Simulation summary

| crystal | method | energy gain of noncollinear order over the lowest collinear state [meV per magnetic atom] | noncollinear stabilization energy with the crystal structure held fixed [meV per magnetic atom] | energy lowering from the most stable planar or collinear to a non-coplanar spin structure [meV per magnetic atom] | energy gain ΔE of the lowest spin order identified, collinear or noncollinear, vs. the candidate's own order [meV per magnetic atom] | m_net per magnetic atom (spins free to rotate) [μ_B] | magnetisation with non-collinear order allowed [T] |
|---|---|---|---|---|---|---|---|
| hausmannite (manganese(II,III) oxide) | r2SCAN+U | 0.0 | 0.0 | 0.0 | 0.0 | 0.00 | 0.00 |
| γ-Fe2WO6 | r2SCAN+U | 0.0 | 0.0 | 0.0 | 0.0 | 0.00 | 0.00 |